According to r2SCAN+rVV10, the reaction MoOF4 → MoOF3* + F* on clean platinum (111) surface (slab cell with a surface area of 1.07 nm²) (remark: not checked against measurements; its electronic state is in doubt; the product is barely a minimum) has a reaction energy from the separated reactants to the adsorbed products of 0.05 eV.
According to r2SCAN ΔSCF on r2SCAN+rVV10 geometries, an N atom (in C9H23HfN3; bonded to 2 C and Hf; accepting an H bond from O; one of 2 alike) of the adsorbed product of the step O-Hf(NEtMe)3* + H → O-Hf(NEtMe)2(NMeCHMe)* + H2 (earlier: Hf(NEtMe)4 binds at O-H and loses NEtMe as HNEtMe) on hydroxylated α-cristobalite SiO2(101) (single silanols, 4.9 OH/nm²) (at a coverage of 0.61/nm²) (remark: its lab check passed, but had no case like this; the product may have lower forms) has a N 1s BE (vs. E_vac of the adsorbate-free surface, one-point calibration to experiment) of 403.07 eV.
According to ωB97M-V//ωB97X-D3(BJ), the gas-phase dissociation NbO(OH)3⁻ → NbO(OH)2⁻ + OH (remark: not checked against measurements) has a ΔE_diss(0 K) of 4.33 eV.
At the ωB97M-V//ωB97X-D3(BJ) level, gaseous MoMe2⁺ (cation of: dimethylmolybdenum) shows a 2S+1 (ground state) of 4.
At the transition-state theory on ωB97M(2)//PBE0-D3(BJ) level, the gas-phase reaction B(NiPr2)3 → B(NHiPr)(NiPr2)2 + propene (remark: not checked against measurements) shows a log10(k∞/s⁻¹) at 200 °C of -18.3, a log10(k∞/s⁻¹) at 300 °C of -12.6 and a log10(k∞/s⁻¹) at 400 °C of -8.6.
According to PBE0-D3(BJ), gaseous Cr(PF3)4 has a d_min(Cr-P), central atom to ligand of 2.123 angstrom, a d_max(Cr-P), center to ligand of 2.206 angstrom, an intrinsic atomic orbital charge on the central Cr of -0.11 e and a net Bader charge on the Cr center of 0.66 e.
At the r²SCAN level, a Ga atom (neighbours O at 1.82, 1.83 and 1.84 Å; H at 1.67 Å; nearest metal Ga at 3.18 Å; 1.67 Å from the defect) at an O vacancy holding one H (charge +1; as H on metal; the missing O was bonded to 2 In and 1 Ga; nearest metals Ga at 1.9 Å, In at 2.1 Å, In at 2.5 Å, Ga at 3.3 Å and In at 3.7 Å) in InGaZnO4 (amorphous, low density, 4.75 g/cm³) (remark: not checked against measurements; a learned potential made the glass; without the cell's charged background, about 0.2 eV higher per unit of positive charge; with the core hole its sign may differ) shows an initial-state gallium 1s core-electron binding energy minus its mean value in the film without defects of 0.66 eV and a Ga 1s BE shift (initial state only, same atom, defective minus pristine) of 0.82 eV.
According to PBEsol + Boltzmann transport with a constant mean free path, PdAl2 (Fm-3m) (geometry optimized at the r²SCAN level) (remark: the same calculation in r2SCAN missed its lab check) has a Hall carrier density at 295 K from the absolute value of the average Hall coefficient of 11.9 ×10²² cm⁻³ and a μH/λ at 295 K (mean free path λ in nm) of 0.667 cm² V⁻¹ s⁻¹.
At the HISS level, a Hf vacancy in baddeleyite-type hafnia (μ_tot(q = +1) = 1 μB, μ_tot(q = 0) = 0 μB) (remark: the same atoms are lower as another defect; this method missed its lab check) shows a (+/0) thermodynamic transition level above the valence band edge of 1.26 eV and a (+/0) thermodynamic transition level below the conduction band edge of 5.31 eV.
According to r2SCAN+rVV10 with PBEsol's Born charges and ε∞, rutile TiO2 with 2 Ti replaced by Al and 1 oxygen vacancy in a supercell of 16 formula units (lowest-energy arrangement considered, +2% biaxial epitaxial strain, (001) film, space group Cm, ideal rutile axes ordered a ≤ b, single-domain state at 0 K with strain held fixed) (remark: this method missed its lab check; the rutile cell can't hold a distortion that may lower it; seems to include a switch that may be irreversible; the cell is polar, so this may be a frozen ferroelectric's response; r2SCAN+rVV10 missed a lab check of how strain shifts anatase's soft mode; undoped rutile TiO2 comes out much too soft) has an out-of-plane ΔP at 1 MV/cm (softer polarity) of 29.02 μC cm⁻² and a dielectric energy storage density under 1 MV/cm perpendicular to the film for the softer field sign of 5.67 J/cm³.
According to LAK with a full core hole on r2SCAN geometries, an O atom (neighbours Ga at 1.82 Å (which has 4 O), In at 2.11 Å (6 O), In at 2.34 Å (6 O)) in amorphous oxide with a metal composition of In:Ga:Zn = 4:1:1 (defect-free, melt-quenched sample 3, broadened by 1 eV, energy scale aligned to the experimental peak of ZnO) (remark: such values missed their lab check; a learned potential made the glass) has an O K-edge absorption threshold (taken at a cross-section of 0.25 Mb) of 531.36 eV, a centroid energy of the O K-edge absorption spectrum between 528 and 548 eV of 538.27 eV, a X-ray absorption peak energy Ep (O K edge, 1st of 3 peaks) of 533.4 eV, an energy of the 2nd of 3 maxima in the oxygen K-edge X-ray absorption spectrum of 537.6 eV and an O K-edge absorption peak energy (3rd of 3 peaks) of 545.5 eV.
According to r²SCAN, an O atom (bonded to 3 Zn; to 4 Zn without the defect; 1.49 Å from the defect) at interstitial H (charge -1; as a hydroxyl; nearest metals Zn at 2.3 Å, Zn at 2.3 Å, Zn at 2.4 Å, Zn at 2.5 Å and Zn at 2.7 Å) in amorphous In-Zn oxide (In:Zn = 1:3) (remark: such values missed their lab check; a learned potential made the glass; it may ionize in a larger cell; metals trap two of the electrons, and in HSE06 such forms are almost never as stable as charge +1; includes a lasting rearrangement of the glass) has a C_Q (e²qQ/h) of ¹⁷O of 3.23 MHz and a quadrupolar asymmetry parameter ηQ of 0.32.
At the ωB97M-V/SMD//B3LYP-D4 with 12 explicit outer waters level, [NiI(H2O)5]+ (solvent: water) (octahedral coordination, spin triplet) shows a net IAO charge on the outer-sphere waters of 0.42 e.
At the r²SCAN level, Rh7B3 (P63mc) (r2SCAN structure) shows a ρ₀λ product along a (constant mean free path approximation) of 13.9 ×10⁻¹⁶ Ω m², a product of bulk resistivity and electron mean free path for current along c, with constant mean free path of 15.5 ×10⁻¹⁶ Ω m² and a ρ·λ (constant-MFP model, with ρ taken as 3/Tr σ) of 14.4 ×10⁻¹⁶ Ω m².
At the ωB97M-V//PBE0-D3(BJ) level, the gas-phase reaction Ni(triaz)2 → Ni(triaz) + triaz (triaz: 1,3-diisopropyltriazenido) (remark: not checked against measurements; a ground state's spin is unsure) shows a bond dissociation enthalpy at 298 K of 331.9 kJ/mol, a ΔrG (298 K, 1 bar) of 261 kJ/mol, a ΔrG (500 K, 1 bar) of 212 kJ/mol and a ΔrG (700 K, 1 bar) of 163 kJ/mol.
According to PW6B95-D3(BJ)//ωB97X-D3(BJ), the gas-phase ligand exchange SiH(CH3)3 + Al(CH3)3 → Si(CH3)4 + AlH(CH3)2 (remark: not checked against measurements) has an activation enthalpy at 298 K relative to the separated reactants on the singlet surface of 83.2 kJ/mol.